1. unmodified platinum (111), ordered monolayer of the carboxylic acid C12H22O2 (R-COOH → RCOO* + ½ H2, R = undec-10-enyl), 4.28 molecules per nm², 2 per cell: r²SCAN+rVV10 on rev-vdW-DF2 geometries (remark: this kind of calculation missed its lab check; such changes were mostly too negative) work-function modification Δϕ due to the coating -1.68 eV
2. unmodified silver (111), ordered monolayer of the carboxylic acid C7H6O2 (R-COOH → RCOO* + ½ H2, R = phenyl), 4.63 molecules per nm², 2 per cell: BEEF-vdW on rev-vdW-DF2 geometries (remark: this kind of calculation missed its lab check; such changes were mostly too negative) work-function modification Δϕ due to the coating -0.57 eV
3. adsorbate-free rutile-type SnO$_2$(110), ordered monolayer of the amine C4H11N (R-NH2 → RNH2*, R = butyl), 2.33 molecules per nm², 1 per cell: optB88-vdW on rev-vdW-DF2 geometries (remark: this kind of calculation missed its lab check; sensitive to the slab's thickness; such changes were mostly too negative) change in work function after coating, taken as the vacuum-level step with band bending neglected -2.04 eV
4. hydroxylated α-Al$_2$O$_3$(0001) (15.3 bridging OH/nm²), ordered monolayer of the aminosilane C15H35NOSi (O-H* + R-SiMe2(NMe2) → O-SiMe2R* + HNMe2, R = 11-hydroxyundecyl), 2.04 molecules per nm², 2 per cell: BEEF-vdW on rev-vdW-DF2 geometries (remark: this kind of calculation missed its lab check; such changes were mostly too negative) change in work function after coating, taken as the vacuum-level step with band bending neglected 0.19 eV
5. unmodified gold (111), ordered monolayer of the phosphonic acid C10H6F17O3P (R-PO(OH)2 → RPO3* + H2, R = 1H,1H,2H,2H-perfluorodecyl), 2.29 molecules per nm², 1 per cell: optB88-vdW on rev-vdW-DF2 geometries (remark: this kind of calculation missed its lab check; such changes were mostly too negative; noisy by about 0.05 eV; without the herringbone reconstruction) work-function modification Δϕ due to the coating 1.67 eV
6. bare hexagonal La$_2$O$_3$(0001), ordered monolayer of the amine C4H11N (R-NH2 → RNH2*, R = butyl), 3.74 molecules per nm², 2 per cell: optB88-vdW on rev-vdW-DF2 geometries (remark: this kind of calculation missed its lab check; such changes were mostly too negative) change in work function after coating, taken as the vacuum-level step with band bending neglected -1.20 eV
7. bare Ir(111), ordered monolayer of the thiol C11H24S (R-SH → RS* + ½ H2, R = undecyl), 4.49 molecules per nm², 2 per cell: rev-vdW-DF2 (remark: this kind of calculation missed its lab check; such changes were mostly too negative) work-function modification Δϕ due to the coating -2.09 eV
8. adsorbate-free rutile-type TiO$_2$(110), ordered monolayer of the carboxylic acid C7H6O2 (R-COOH → RCOO* + H*, R = phenyl, H* on a surface anion), 3.49 molecules per nm², 2 per cell: optB88-vdW on rev-vdW-DF2 geometries (remark: this kind of calculation missed its lab check; sensitive to the slab's thickness; such changes were mostly too negative) change in work function after coating, taken as the vacuum-level step with band bending neglected -1.70 eV
9. bare MgO(100), ordered monolayer of the thiol C10H5F17S (R-SH → RS* + H*, R = 1H,1H,2H,2H-perfluorodecyl, H* on a surface anion), 2.84 molecules per nm², 1 per cell: r²SCAN+rVV10 on rev-vdW-DF2 geometries (remark: this kind of calculation missed its lab check; such changes were mostly too negative; protons moved, so the layer isn't quite the equation's product) change in work function after coating, taken as the vacuum-level step with band bending neglected -0.21 eV
10. hydroxylated monoclinic HfO2(-111), with 2.3 terminal OH and 2.3 bridging OH per nm², ordered monolayer of the silanetriol C12H28O3Si (O-H* + R-Si(OH)3 → O-Si(OH)2R* + H2O, R = dodecyl), 2.29 molecules per nm², 1 per cell: rev-vdW-DF2 (remark: this kind of calculation missed its lab check; such changes were mostly too negative; the silanes aren't cross-linked; protons moved, so the layer isn't quite the equation's product; includes a rearrangement of the surface) change in work function after coating, taken as the vacuum-level step with band bending neglected -1.33 eV
11. clean β-Mo$_2$N (001) surface, ordered monolayer of the amine C18H39N (R-NH2 → RNH2*, R = octadecyl), 3.69 molecules per nm², 2 per cell: BEEF-vdW on rev-vdW-DF2 geometries (remark: this kind of calculation missed its lab check; r2SCAN+rVV10's magnetism here may be an artefact; such changes were mostly too negative) work-function modification Δϕ due to the coating -2.04 eV
12. unmodified rhodium (111), ordered monolayer of the thiol C7H8S (R-SH → RS* + ½ H2, R = benzyl), 4.6 molecules per nm², 2 per cell: optB88-vdW on rev-vdW-DF2 geometries (remark: this kind of calculation missed its lab check; such changes were mostly too negative; noisy by about 0.05 eV) work-function modification Δϕ due to the coating -1.59 eV
13. bare tetragonal SrTiO3(001), TiO2-ended, ordered monolayer of the phosphonic acid C18H39O3P (R-PO(OH)2 → RPO3H* + H*, R = octadecyl, H* on a surface anion), 2.2 molecules per nm², 2 per cell: r²SCAN+rVV10 on rev-vdW-DF2 geometries (remark: this kind of calculation missed its lab check; such changes were mostly too negative) change in work function after coating, taken as the vacuum-level step with band bending neglected -0.57 eV
14. bare (100)-oriented TiN surface, ordered monolayer of the thiol C12H23F3S (R-SH → RS* + ½ H2, R = 12,12,12-trifluorododecyl), 3.74 molecules per nm², 1 per cell: optB88-vdW on rev-vdW-DF2 geometries (remark: this kind of calculation missed its lab check; such changes were mostly too negative; noisy by about 0.05 eV) work-function modification Δϕ due to the coating 2.27 eV
15. unmodified copper (110), ordered monolayer of the amine C18H39N (R-NH2 → RNH2*, R = octadecyl), 4.46 molecules per nm², 2 per cell: rev-vdW-DF2 (remark: this kind of calculation missed its lab check; such changes were mostly too negative; a thicker slab binds a little more weakly) work-function modification Δϕ due to the coating -2.52 eV
16. clean wz-ZnO(10$\bar{1}$0) surface, ordered monolayer of the alcohol C10H5F17O (R-OH → RO* + H*, R = 1H,1H,2H,2H-perfluorodecyl, H* on a surface anion), 1.99 molecules per nm², 1 per cell: r²SCAN+rVV10 on rev-vdW-DF2 geometries (remark: this kind of calculation missed its lab check; such changes were mostly too negative) change in work function after coating, taken as the vacuum-level step with band bending neglected -0.47 eV
17. clean β-Ga$_2$O$_3$ (010) surface, ordered monolayer of the sulfonic acid C18H38O3S (R-SO3H → RSO3* + H*, R = octadecyl, H* on a surface anion), 4.37 molecules per nm², 3 per cell: optB88-vdW on rev-vdW-DF2 geometries (remark: this kind of calculation missed its lab check; such changes were mostly too negative) change in work function after coating, taken as the vacuum-level step with band bending neglected -1.21 eV
18. unmodified ruthenium (0001), ordered monolayer of the carboxylic acid C12H25NO2 (R-COOH → RCOO* + ½ H2, R = 11-aminoundecyl), 4.54 molecules per nm², 2 per cell: rev-vdW-DF2 (remark: this kind of calculation missed its lab check; such changes were mostly too negative) work-function modification Δϕ due to the coating -2.45 eV
19. bare monoclinic ZrO2(001), ordered monolayer of C6H6O (R-OH → RO* + H*, R = phenyl, H* on a surface anion), 3.73 molecules per nm², 1 per cell: rev-vdW-DF2 (remark: this kind of calculation missed its lab check; such changes were mostly too negative; the surface may rebuild to a lower form) change in work function after coating, taken as the vacuum-level step with band bending neglected -0.74 eV
20. unmodified tantalum (110), ordered monolayer of the phosphonic acid C11H25O3P (R-PO(OH)2 → RPO3H* + ½ H2, R = undecyl), 5.21 molecules per nm², 2 per cell: optB88-vdW on rev-vdW-DF2 geometries (remark: this kind of calculation missed its lab check; such changes were mostly too negative; noisy by about 0.05 eV) work-function modification Δϕ due to the coating -2.75 eV
21. bare (10$\bar{1}$0)-oriented GaN surface, ordered monolayer of the amine C12H27N (R-NH2 → RNH2*, R = dodecyl), 2.43 molecules per nm², 2 per cell: BEEF-vdW on rev-vdW-DF2 geometries (remark: this kind of calculation missed its lab check; such changes were mostly too negative; protons moved, so the layer isn't quite the equation's product) change in work function after coating, taken as the vacuum-level step with band bending neglected -0.79 eV
22. adsorbate-free rutile-type GeO$_2$(110), ordered monolayer of the phosphonic acid C4H11O3P (R-PO(OH)2 → RPO3H* + H*, R = butyl, H* on a surface anion), 2.8 molecules per nm², 1 per cell: r²SCAN+rVV10 on rev-vdW-DF2 geometries (remark: this kind of calculation missed its lab check; sensitive to the slab's thickness; such changes were mostly too negative) change in work function after coating, taken as the vacuum-level step with band bending neglected -2.42 eV
23. bare AlN(10-10), ordered monolayer of the carboxylic acid C12H25NO2 (R-COOH → RCOO* + H*, R = 11-aminoundecyl, H* on a surface anion), 3.24 molecules per nm², 1 per cell: rev-vdW-DF2 (remark: this kind of calculation missed its lab check; such changes were mostly too negative) change in work function after coating, taken as the vacuum-level step with band bending neglected -2.24 eV
24. bare RuAl(110), ordered monolayer of the sulfonic acid C18H38O3S (R-SO3H → RSO3* + ½ H2, R = octadecyl), 3.99 molecules per nm², 1 per cell: BEEF-vdW on rev-vdW-DF2 geometries (remark: this kind of calculation missed its lab check; r2SCAN+rVV10's magnetism here may be an artefact; such changes were mostly too negative) work-function modification Δϕ due to the coating 0.35 eV